Computed values

1. amorphous oxide of Ga and Zn in the atomic ratio 1:1, O atom (bonded to 2 Ga and 1 Zn; 3.98 Å from the defect) at an O vacancy (charge +2; the missing O was bonded to 1 Ga and 3 Zn; nearest metals Ga at 2.1 Å, Zn at 2.2 Å, Zn at 2.3 Å, Zn at 2.4 Å and Zn at 3.7 Å): DFT-r2SCAN (remark: such values missed their lab check; a learned potential made the glass) ¹⁷O quadrupole coupling C_Q (eQV_zz/h) 5.33 MHz, EFG asymmetry parameter η 0.27
2. dissociation of adsorbed Al(CH2CHCH2)(CH3) into adsorbed Al(CH2CHCH2) and CH3 on the Al-terminated NiAl(100) surface: r2SCAN+rVV10//rev-vdW-DF2 (remark: the same calculation in rev-vdW-DF2 missed its lab check) forward barrier E_a,fwd, referenced to the adsorbed reactant 0.23 eV
3. amorphous In-Ga-Zn oxide (In:Ga:Zn = 4:2:3), O atom (of those within 4 Å) whose 1s level changes most at interstitial H (charge -1): LAK on r2SCAN geometries (remark: such values missed their lab check; a learned potential made the glass; some sites include a lasting rearrangement of the glass; most sites probably have a lower form) mean abs(C_Q) of ¹⁷O over 24 sites 3.28 MHz, unsigned ¹⁷O QCC (C_Q), min. over 24 sites 1.33 MHz, greatest magnitude of C_Q = e²qQ/h for ¹⁷O among 24 sites 5.21 MHz, 1σ spread in the magnitude of C_Q(¹⁷O) across 24 sites 1.19 MHz
4. aqueous cleavage of the Si-C bond of Si(OH)F2-CH2SiH3 (a cluster model of SiC or SiCO) by water (helped by ethylenediamine), associative pathway, 3 additional explicit waters, etchant concentration 1 mol/L: PBE0-D3(BJ)/SMD//B3LYP-D4 (remark: this method missed its lab check) G(reactant complex) − G(separated reactants) at 25 °C -16.2 kJ mol⁻¹, Gibbs free energy of the first transition state (Si-O bond formation and H transfer) relative to the separated reactants at 25 °C 44.5 kJ mol⁻¹, ΔG(separated reactants → intermediate adduct) at 25 °C -12.3 kJ mol⁻¹, G(TS2) − ΣG(isolated reactants) for Si–C breaking with 2 H transfers at 25 °C 115.0 kJ mol⁻¹, Gibbs energy ΔG of the post-reactive complex relative to the reactants at infinite separation (25 °C) -89.6 kJ mol⁻¹
5. near-interfacial O_i defect in the SiO2-on-4H-SiC(1-100) structure, 4.7 Å into amorphous SiO2 from interface 2, bonded to 1 O + 1 Si at charge 0 and to 2 Si at charge -2: DFT-HSE06 (remark: one site in one model; this method missed its lab check; includes rebonding) mass-weighted structural difference between the equilibrium geometries in charge states 0 and -1 14.5 amu^½ Å
6. the first transition state in the aqueous oxidation of the Si-Sb bond of SiH2(OH)-SbH2 (a cluster model of antimony-doped silicon) by H2O2 with F⁻, 3 further explicit waters, etchant at 1 mol/L, its parts already together, multistep oxidation; at this point: Si-O forms and H transfer: B3LYP-D4/C-PCM Si–Sb distance to the leaving group 2.612 angstrom, magnitude of the imaginary wavenumber 73 cm^-1, internuclear distance of the nascent Si–O bond 2.145 angstrom, ∠(forming bond, bond to LG) 86 °
7. Co at the Σ17 (410)[001] symmetric tilt grain boundary in fcc Cu, substituting for Cu, 1.26 solute atoms per nm²: DFT-PBEsol magnetic moment of the Co solute 1.68 μB
8. rutile SnO2, Tc on the Sn site (Tc_Sn), charge +1, spin 1, about C2h symmetry, nucleus: O with 1 Tc at 1.99 Å and 2 Sn at 2.09 to 2.10 Å, 1.99 Å from the atom with the most spin, mean of 2 alike: PBEsol on HSE06 geometries Fermi contact hyperfine coupling a_iso of ¹⁷O -1.21 MHz, ¹⁷O dipolar hyperfine coupling T (A∥ = a_iso + 2T) -4.36 MHz, ¹⁷O quadrupole coupling constant 5.35 MHz, ∫(ρ↑ − ρ↓) dV over the atom's Voronoi cell 0.095 electrons
9. germanium (100)-(2×1) whose dimers each hold one OH and one hydrogen, all OH on the same side of the row, after 3.1 OH per nm² are replaced by chlorine, reaction OH(surface) + HCl(g) → Cl(surface) + H2O(g), 1.28 nm² slab cell: r2SCAN+rVV10 (remark: this method missed its lab check on metals) mean reaction energy between zero coverage and this coverage -0.61 eV, mean energy of reaction for raising the coverage from 2.3 per nm² to this value -0.61 eV
10. Sn diffusion along the Σ7 (21-30)[0001] symmetric tilt grain boundary in hcp Ru: RPBE (remark: the same calculation in r2SCAN missed its lab check) energy of substitutional Sn relative to the lowest-energy Sn configuration there 0.00 eV, energy of the Sn–vacancy pair on the Ru lattice sites above the Sn ground-state configuration there 0.84 eV, E(Sn interstitial or interstitialcy) − E(most stable Sn state there) 1.87 eV
11. amorphous phase of In-Ga-Zn-O with 5:1:6 cation stoichiometry, In atom (bonded to 5 O; 2.52 Å from the defect) at interstitial H (charge -1; as a hydroxyl; nearest metals Zn at 2.3 Å, In at 2.5 Å, Ga at 2.8 Å, In at 3.0 Å and Zn at 3.2 Å): DFT-r2SCAN (remark: such values missed their lab check, which had only other elements; a learned potential made the glass; it may ionize in a larger cell; metals trap two of the electrons, and in HSE06 such forms are almost never as stable as charge +1; includes a lasting rearrangement of the glass; the sign means little, as η is near 1) ¹¹⁵In NQCC (C_Q) -230 MHz, EFG asymmetry parameter η 0.93
12. Si0.5Ge0.5(100)-(2×1), with one H on each dimer atom, then modified (added HCl: 4.9 per nm²), recoil ejection of SiHCl2 from the surface, kick along the outward normal to the group SiHCl2 as a whole, which has 1 Si-Ge bond to the surface and whose Si lies 2.42 Å below the highest atom, 1.22 nm² cell at 0 K, one trajectory after a recoil of 2.918 eV: r2SCAN molecular dynamics (remark: may be off, as the trajectory didn't conserve energy well) potential energy change ΔV at 22.79 fs along the trajectory 0.47 eV, potential energy change ΔV at 49.19 fs along the trajectory 1.19 eV, potential energy change ΔV at 82.19 fs along the trajectory 1.94 eV, potential energy change ΔV at 132.79 fs along the trajectory 2.36 eV, potential energy change ΔV at 220.79 fs along the trajectory 2.38 eV, potential energy change ΔV at 352.79 fs along the trajectory 2.53 eV
13. In_Al near the a-Al2O3/a-InGaZnO4 interface, d = 0.4 Å from interface 2 into a-Al2O3, local coordination 4 × O: DFT-HSE06 (remark: one site in one model; shallow levels aren't counted) charge state stable throughout the band gap of amorphous InGaZnO4 0.00 e
14. H_ad–Zr_Mo complex, free-standing 2H-phase MoSe2 single layer: dielectric-dependent range-separated hybrid r2SCAN (remark: the same atoms are lower as another defect; such values missed their lab check) charge-state transition level (0/-) referenced to the VBM 0.96 eV, charge-state transition level (0/-) under the CBM 1.48 eV, absolute (0/-1) transition level (vacuum level = 0) -5.03 eV
15. single Nb atom adsorbed on bare Si(100) in the p(2×2) asymmetric-dimer reconstruction: r2SCAN+rVV10 (remark: this method missed its lab check on barriers; assumes that the spin changes freely along the path) hopping barrier along the easiest diffusion direction 1.657 eV
16. CdTe (F-43m, No. 216), interstitial sodium at the 30° Shockley partial with an cadmium core, Burgers vector 1/6⟨112⟩, line along ⟨110⟩, glide plane (111), core structure: glide set, unreconstructed, one defect per 18.5 Å of line: HSE06 on r2SCAN geometries (remark: the same calculation in r2SCAN missed its lab check in Si; includes the potential of a charged line, which depends on the cell) defect–dislocation binding energy at E_F = E_V + 0.38 eV, positive for attraction -0.10 eV, defect–dislocation binding energy at E_F = E_V + 1.46 eV, positive for attraction 0.48 eV